Computed values

Compound, System, Functional, Remark, Result
polar orthorhombic (Pca21) HfO2 with Eu on 12.5% of the cation sites and compensating vacancies on 3.12% of the O sites, "stress-free, one quasi-random Hf28Eu4O62 cell, single domain, axis 1 the long one and 3 along the polarization as counted from fluorite", r2SCAN meta-GGA, not checked against measurements, "piezoelectric constant d33 -1.0 pm/V; piezoelectric constant d31 -0.7 pm/V; piezoelectric constant d32 -2.4 pm/V; piezoelectric constant d15 1.0 pm/V; piezoelectric constant d24 7.9 pm/V; piezoelectric constant d33,f of a clamped film (along c) -2.05 pm/V"
"Zn and Ta co-doped wurtzite AlN (25% and 12.5% of cation sites, respectively)", "stress-free, one quasi-random Al30Zn12Ta6N48 cell, single domain", DFT (PBEsol), the same calculation in r2SCAN+rVV10 missed its lab check, "piezoelectric constant d33 10.3 pm/V; piezoelectric constant d31 -3.9 pm/V; piezoelectric constant d15 -3.4 pm/V; piezoelectric constant d33,f of a clamped film (along c) 7.02 pm/V"
"polar orthorhombic (Pca21) ZrO2 with Al on 12.5% of the cation sites, Ge on 6.25% of the cation sites and compensating vacancies on 3.12% of the O sites", "stress-free, one quasi-random Zr26Al4Ge2O62 cell, single domain, axis 1 the long one and 3 along the polarization as counted from fluorite", HSE06 hybrid DFT, "not checked against measurements; the polar phase is strongly distorted; uncertain, as one strain is very soft", piezoelectric constant d33 -6.5 pm/V; piezoelectric constant d31 -12.0 pm/V; piezoelectric constant d32 -1.0 pm/V; piezoelectric constant d15 -3.1 pm/V; piezoelectric constant d24 2.6 pm/V
"La,Ge-codoped polar orthorhombic (Pca2_1) Hf0.5Zr0.5O2 with La on 12.5% and Ge on 6.25% of the cation sites and compensating vacancies on 3.12% of the O sites", "stress-free, one quasi-random Hf13Zr13La4Ge2O62 cell, single domain, axis 1 the long one and 3 along the polarization as counted from fluorite", r2SCAN meta-GGA, not checked against measurements, "piezoelectric constant d33 -1.1 pm/V; piezoelectric constant d31 -1.1 pm/V; piezoelectric constant d32 -0.6 pm/V; piezoelectric constant d15 8.0 pm/V; piezoelectric constant d24 25.0 pm/V; piezoelectric constant d33,f of a clamped film (along c) -1.69 pm/V"
wurtzite AlN with Zr on 18.8% of the cation sites and compensating vacancies on 6.25% of the cation sites, "stress-free, one quasi-random Al36Zr9N48 cell, single domain", DFT (PBEsol), the same calculation in r2SCAN+rVV10 missed its lab check, "piezoelectric constant d33 14.5 pm/V; piezoelectric constant d31 -5.4 pm/V; piezoelectric constant d15 -3.5 pm/V; piezoelectric constant d33,f of a clamped film (along c) 9.19 pm/V"
polar orthorhombic (Pca21) ZrO2 with Er on 12.5% of the cation sites and compensating vacancies on 3.12% of the O sites, "stress-free, one quasi-random Zr28Er4O62 cell, single domain, axis 1 the long one and 3 along the polarization as counted from fluorite", r2SCAN meta-GGA, not checked against measurements; a more distorted form of the stress-free polar phase is lower, "piezoelectric constant d33 -1.2 pm/V; piezoelectric constant d31 -0.5 pm/V; piezoelectric constant d32 -2.8 pm/V; piezoelectric constant d15 -0.5 pm/V; piezoelectric constant d24 10.7 pm/V; piezoelectric constant d33,f of a clamped film (along c) -2.30 pm/V"
wurtzite GaN doped with 16.7% B on the cation sites, "stress-free, one quasi-random Ga40B8N48 cell, single domain", r2SCAN+rVV10, this method missed its lab check; functionals disagree widely, "piezoelectric constant d33 0.4 pm/V; piezoelectric constant d33,f of a clamped film (along c) -0.06 pm/V"
polar orthorhombic (Pca21) HfO2 with Dy on 6.25% of the cation sites and compensating vacancies on 1.56% of the O sites, "stress-free, one quasi-random Hf30Dy2O63 cell, single domain, axis 1 the long one and 3 along the polarization as counted from fluorite", DFT (PBEsol), not checked against measurements, "piezoelectric constant d33 -2.1 pm/V; piezoelectric constant d31 -2.1 pm/V; piezoelectric constant d32 -2.1 pm/V; piezoelectric constant d15 -2.4 pm/V; piezoelectric constant d24 7.6 pm/V; piezoelectric constant d33,f of a clamped film (along c) -3.45 pm/V"
wurtzite AlN doped with 16.7% Lu on the cation sites, "stress-free, one quasi-random Al40Lu8N48 cell, single domain", r2SCAN+rVV10, this method missed its lab check, "piezoelectric constant d33 9.7 pm/V; piezoelectric constant d31 -4.0 pm/V; piezoelectric constant d15 -3.1 pm/V; piezoelectric constant d33,f of a clamped film (along c) 6.37 pm/V"
polar o-Hf0.5Zr0.5O2 with 9.38% of the cations replaced by Ce, "stress-free, one quasi-random Zr15Hf14Ce3O64 cell, single domain, axis 1 the long one and 3 along the polarization as counted from fluorite", DFT (PBEsol), not checked against measurements, "piezoelectric constant d33 -2.8 pm/V; piezoelectric constant d31 -2.0 pm/V; piezoelectric constant d32 -2.1 pm/V; piezoelectric constant d15 -2.2 pm/V; piezoelectric constant d24 9.2 pm/V; piezoelectric constant d33,f of a clamped film (along c) -4.22 pm/V"
wurtzite GaN with Mg on 8.33% of the cation sites and Si on 8.33% of the cation sites, "stress-free, one quasi-random Ga40Mg4Si4N48 cell, single domain", HSE06 hybrid DFT, the same calculation in r2SCAN+rVV10 missed its lab check, "piezoelectric constant d33 2.8 pm/V; piezoelectric constant d31 -1.4 pm/V; piezoelectric constant d15 -3.0 pm/V; piezoelectric constant d33,f of a clamped film (along c) 2.06 pm/V"
hexagonal wurtzite Al0.75Sc0.25N with 8.33% anion-site As doping, "stress-free, one quasi-random Al36Sc12N44As4 cell, single domain", r2SCAN meta-GGA, the same calculation in r2SCAN+rVV10 missed its lab check, "piezoelectric constant d33 12.3 pm/V; piezoelectric constant d31 -4.2 pm/V; piezoelectric constant d15 -2.1 pm/V; piezoelectric constant d33,f of a clamped film (along c) 8.69 pm/V"
"Be and Sn co-doped wurtzite AlN (16.7% and 16.7% of cation sites, respectively)", "stress-free, one quasi-random Al32Be8Sn8N48 cell, single domain", HSE06 hybrid DFT, the same calculation in r2SCAN+rVV10 missed its lab check, "piezoelectric constant d33 5.5 pm/V; piezoelectric constant d31 -2.3 pm/V; piezoelectric constant d15 -2.6 pm/V; piezoelectric constant d33,f of a clamped film (along c) 4.10 pm/V"
"w-AlN with 50% Sc on the cation sublattice, ordered as complete columns parallel to c", "stress-free, Al24Sc24N48 cell, single domain", r2SCAN meta-GGA, "uncertain, as one strain is very soft; functionals disagree widely", piezoelectric constant d33 62.4 pm/V
wurtzite GaN doped with 33.3% Sb on the cation sites, "stress-free, one quasi-random Ga32Sb16N48 cell, single domain", HSE06 hybrid DFT, the same calculation in r2SCAN+rVV10 missed its lab check; functionals disagree widely, "piezoelectric constant d33 -18.9 pm/V; piezoelectric constant d33,f of a clamped film (along c) -18.81 pm/V"
"Zn and Hf co-doped wurtzite AlN (8.33% and 8.33% of cation sites, respectively)", "stress-free, one quasi-random Al40Zn4Hf4N48 cell, single domain", r2SCAN meta-GGA, the same calculation in r2SCAN+rVV10 missed its lab check, "piezoelectric constant d33 7.3 pm/V; piezoelectric constant d31 -2.9 pm/V; piezoelectric constant d15 -2.7 pm/V; piezoelectric constant d33,f of a clamped film (along c) 5.24 pm/V"
wurtzite GaN doped with 25% Er on the cation sites, "stress-free, one quasi-random Ga36Er12N48 cell, single domain", DFT-LDA, the same calculation in r2SCAN+rVV10 missed its lab check, "piezoelectric constant d33 11.2 pm/V; piezoelectric constant d31 -4.9 pm/V; piezoelectric constant d15 -4.6 pm/V; piezoelectric constant d33,f of a clamped film (along c) 6.48 pm/V"
wurtzite GaN with Sc on 66.7% of the cation sites, "stress-free, one quasi-random Sc32Ga16N48 cell, single domain", HSE06 hybrid DFT, the same calculation in r2SCAN+rVV10 missed its lab check, "piezoelectric constant d33 68.6 pm/V; piezoelectric constant d31 -20.9 pm/V; piezoelectric constant d15 -0.2 pm/V; piezoelectric constant d33,f of a clamped film (along c) 34.25 pm/V"
polar orthorhombic (Pca21) ZrO2 with Sr on 9.38% of the cation sites and compensating vacancies on 4.69% of the O sites, "stress-free, one quasi-random Zr29Sr3O61 cell, single domain, axis 1 the long one and 3 along the polarization as counted from fluorite", r2SCAN meta-GGA, not checked against measurements, "piezoelectric constant d33 -3.0 pm/V; piezoelectric constant d31 1.2 pm/V; piezoelectric constant d32 -3.3 pm/V; piezoelectric constant d15 3.6 pm/V; piezoelectric constant d24 11.2 pm/V; piezoelectric constant d33,f of a clamped film (along c) -3.68 pm/V"
"Sc/Ta co-substituted Pca2₁ ZrO2 (Sc on 6.25% of cation sites, Ta on 6.25% of cation sites)", "stress-free, one quasi-random Zr28Sc2Ta2O64 cell, single domain, axis 1 the long one and 3 along the polarization as counted from fluorite", r2SCAN+rVV10, not checked against measurements, "piezoelectric constant d33 -2.5 pm/V; piezoelectric constant d31 -3.1 pm/V; piezoelectric constant d32 -2.9 pm/V; piezoelectric constant d15 -3.2 pm/V; piezoelectric constant d24 8.4 pm/V; piezoelectric constant d33,f of a clamped film (along c) -4.38 pm/V"
"polar orthorhombic (Pca21) HfO2 with Y on 6.25% of the cation sites, compensating vacancies on 1.56% of the O sites and uncompensated vacancies on 1.56% of the O sites", "stress-free, one quasi-random Hf30Y2O62 cell, single domain, axis 1 the long one and 3 along the polarization as counted from fluorite", DFT (PBEsol), not checked against measurements, "piezoelectric constant d33 -2.5 pm/V; piezoelectric constant d31 -1.7 pm/V; piezoelectric constant d32 -1.9 pm/V; piezoelectric constant d15 -2.0 pm/V; piezoelectric constant d24 8.3 pm/V; piezoelectric constant d33,f of a clamped film (along c) -3.69 pm/V"
polar orthorhombic (Pca21) HfO2 with Cd on 6.25% of the cation sites and compensating vacancies on 3.12% of the O sites, "stress-free, one quasi-random Hf30Cd2O62 cell, single domain, axis 1 the long one and 3 along the polarization as counted from fluorite", r2SCAN meta-GGA, not checked against measurements, "piezoelectric constant d33 -1.0 pm/V; piezoelectric constant d31 -2.8 pm/V; piezoelectric constant d32 -2.2 pm/V; piezoelectric constant d15 -2.5 pm/V; piezoelectric constant d24 5.9 pm/V; piezoelectric constant d33,f of a clamped film (along c) -2.61 pm/V"
wurtzite GaN with Li on 12.5% of the cation sites and Ti on 25% of the cation sites, "stress-free, one quasi-random Ga30Ti12Li6N48 cell, single domain", r2SCAN+rVV10, this method missed its lab check; functionals disagree widely, "piezoelectric constant d33 8.8 pm/V; piezoelectric constant d33,f of a clamped film (along c) 5.85 pm/V"
"Zn and Nb co-doped wurtzite GaN (16.7% and 8.33% of cation sites, respectively)", "stress-free, one quasi-random Ga36Zn8Nb4N48 cell, single domain", DFT (PBEsol), the same calculation in r2SCAN+rVV10 missed its lab check, "piezoelectric constant d33 3.9 pm/V; piezoelectric constant d31 -1.7 pm/V; piezoelectric constant d15 -3.0 pm/V; piezoelectric constant d33,f of a clamped film (along c) 2.78 pm/V"